Computed values

compound	symmetry	system	functional	remark	result	experimental value
MnTiCl4	P2/m	-	r2SCAN+U+rVV10	the magnetic order is undecided	magnetic moment 0.0 μB/atom	-
Zr3Ir	Pm-3n, #223	-	r2SCAN meta-GGA	-	computed band gap 0.0 eV	Zr3Ir (I-42m): band gap = 0 eV (a metal, no gap)
Ba2FeOsO6	C2/m, #12	-	r2SCAN+U	-	density 6.91 g/cm³	-
LaBeB	P-6m2	-	r2SCAN meta-GGA	-	density 5.32 g/cm³; energy above competing phases 322 meV/atom; cohesive energy 4.63 eV/atom; states at Fermi level 0.74 per eV per atom	-
Na2Nb3B10	R-3m, #166	-	DFT (PBE)	-	bulk modulus 150 GPa	-
Sr2Sc2S5	Cmcm, #63	-	r2SCAN+rVV10	the crystal is unstable	energy to give off solid S 1.44 eV per S atom	-
CuCo2FeS4	C2, #5	-	r2SCANh	-	computed least direct gap 1.46 eV; density 4.11 g/cm³	-
Si-XII	-	-	r2SCAN meta-GGA	-	formation energy 0.2 eV/atom	-
Fe3O2(SO4)2	P-1, #2	-	r2SCAN+U	-	largest atomic moment 3.92 μB; magnetisation 0.27 T; lead of parallel spins over the best other order -107 meV per magnetic atom	-
LiAlSiO4	I-4, #82	-	HSE06 hybrid DFT	-	computed band gap 7.1 eV	-
Cs4CoO2I	Cmmm	-	r2SCAN meta-GGA	-	density 3.59 g/cm³; energy above competing phases 0 meV/atom; cohesive energy 3.12 eV/atom	-
NiMnO2	Fd-3m, #227	-	r2SCAN meta-GGA	-	volume 10 Å³/atom	-
LaAuSi	Imma	-	r2SCAN meta-GGA	-	volume 23 Å³/atom	-
RbNa3Pt2C4	Pm	-	r2SCAN+rVV10	-	shear modulus 22 GPa; Young's modulus 57 GPa	-
plumboselite (Pb3O2(SeO3))	Cmc21	-	r2SCAN+rVV10	-	density 8.08 g/cm³; energy above competing phases -19 meV/atom; cohesive energy 4.15 eV/atom	density = 7.98 g/cm³ (orthorhombic, X-ray density)
CoReO4	Cmmm	-	r2SCAN+U	-	shear modulus 86 GPa; Young's modulus 223 GPa	-
FeOF	Pmn21, #31	-	r2SCAN+rVV10	-	density 4.66 g/cm³; energy above competing phases -2 meV/atom; cohesive energy 5.03 eV/atom	FeOF (rutile, P42/mnm): density = 4.53 g/cm³ (directly observed density)
Hf3Os3BeSi2	P-62m, #189	compare: mixture	PBE against the same mixture	-	energy in PBE above the mixture of its competing phases -44 meV per atom	-
BeTe	F-43m, #216	-	HSE06 with spin-orbit coupling	-	excess of the least direct gap over the band gap by HSE06 with spin-orbit coupling 1.76 eV; narrowing of HSE06's band gap by spin-orbit coupling 0.31 eV	-
EuPS3	P21/c, #14	-	DFT (PBE)	-	formation energy -1.1 eV/atom	-
TlRaCl3	Pnma, #62	-	HSE06 hybrid DFT	-	computed least direct gap 5.16 eV	-
CsLiMnTe2	I-4m2, #119	-	r2SCAN meta-GGA	-	volume 33 Å³/atom	-
InSn2Ge2Te	P-3m1, #164	-	r2SCAN+rVV10	-	density 5.60 g/cm³; energy above competing phases 19 meV/atom; cohesive energy 3.49 eV/atom	-
YbBe2P2	P-3m1, #164	NM calculation	r2SCAN meta-GGA	-	shear modulus 65 GPa; Young's modulus 156 GPa	-
In3GaP4	P-43m	-	an optimally tuned hybrid (PBE-based, with a spin-orbit correction)	-	computed excess of the least direct gap over the band gap, by the optimally tuned hybrid 0.00 eV	-
PbNd2O2	I4/mmm, #139	-	r2SCAN meta-GGA	-	volume 23 Å³/atom	-
H4POBr	P1	-	r2SCAN+D4	-	magnetic moment 0.0 μB/atom	-
LiBaBr3	Pm-3m, #221	-	r2SCAN+rVV10	-	magnetic moment 0.0 μB/atom	-
SnH4	C2/c, #15	-	rev-vdW-DF2	-	density 2.56 g/cm³; energy above competing phases 276 meV/atom	-
AgFeOBr2	P21/c	transition: Néel	r2SCAN+U+rVV10 fit to orders, mean field	-	mean-field Néel temperature by the fit to orders 686 K	-
ZrNiGa	P-62m, #189	-	the RPA on formation and cohesion (on PBEsol's orbitals)	from hcp Zr	formation energy by the RPA -0.70 eV per atom	-
LuTaTc2	Fm-3m, #225	-	r2SCAN meta-GGA	-	volume 17 Å³/atom	-